DFT results

VW4Si10 (I4/mmm, #139), biaxially strained by +2% in the (100) plane, cell otherwise fixed / GGA-PBE / computed Eg 0.0 eV
LaBiS3 (P3m1) / GW (G0W0@PBE) / computed Eg 2.2 eV
zincite (zinc oxide), +1.2% [0001] uniaxial strain / r²SCAN / computed Eg 1.2 eV; vs experiment: unstrained ZnO (wurtzite, P63mc): band gap 3.2 eV
Mg2CoZnO4 (P4mm) / GGA-PBEsol (remark: not the ground state) / computed Eg 0.0 eV
tetragonal hafnium oxide, biaxially strained by +3% in the (001) plane, cell otherwise fixed / GW (G0W0@LDA) / computed Eg 6.1 eV; vs experiment: HfO2 (phase not stated): band gap 5.6 eV (approximate, gate dielectric)
defect chalcopyrite CdAl2Te4 / PBEsol0 / computed Eg 2.9 eV
ordered MoS0.5SeTe0.5 (P3m1, #156), +0.5% biaxial strain parallel to (0001) / GW (G0W0@LDA) (remark: doubtful) / computed Eg 0.8 eV
TiWO5 (Pm, #6) / GGA-PBE / computed Eg 1.3 eV
PF4I (P4/nmm, #129) / HSE06@PBE / computed Eg 3.3 eV
Zn3SSeTe (Imm2) / HSE06@PBE / computed Eg 2.1 eV
SiGe (Ama2), +1.6% uniaxial strain along [100] / GFN1-xTB (tight binding) / computed Eg 0.3 eV; vs experiment: Si0.5Ge0.5 (alloy, amorphous): optical gap 1.45 eV (film, hydrogenated a-Si,Ge:H, about 50 at.% Ge, glow discharge, Tauc plot)
TiTaW2Co12 (Amm2, #38) / r²SCAN / computed Eg 0.0 eV
La4Mn3FeSi4 (I-42m) / GGA-PBEsol / computed Eg 0.0 eV
TaIrSi2 (Pmn21, #31) / revPBE / computed Eg 0.0 eV
ordered Ga0.5Al0.5N (P3m1, #156), uniaxial strain ∥ [11-20]: +2%, transverse dimensions constant / HSE / computed Eg 4.0 eV
Hf3SnO8 (Pmm2, #25) / DFT-LDA / computed Eg 2.5 eV
Ruddlesden-Popper Sr2HfO4 (I4/mmm, #139), +0.8% biaxial strain parallel to (100) / GGA-PBE / computed Eg 3.7 eV
HPbOCl (Pnma, #62) / HSE06@PBE / computed Eg 4.3 eV
ordered W0.25Mo0.75O3 (Pm, #6), -1.2% biaxial strain parallel to (001) / rev-vdW-DF2 / computed Eg 1.2 eV
ordered LiCd0.5Zn0.5P (R3m, #160), -1% biaxial strain parallel to (0001) / HSE06@PBE / computed Eg 1.8 eV
BaZrO2 (R3m, #160), -3% [0001] uniaxial strain / LAK / computed Eg 0.2 eV
Ga4N3As (Pmm2, #25), strained +1.5% in shear between [010] and [100] / DFT-LDA / computed Eg 0.0 eV
barium aluminum tantalate (Ba2AlTaO6) (P4/mmm, #123) / HSE06@PBE / computed Eg 2.8 eV
TiSiC2 (P3m1, #156), +1% biaxial strain parallel to (0001) / GW (G0W0@PBEsol) / computed Eg 1.8 eV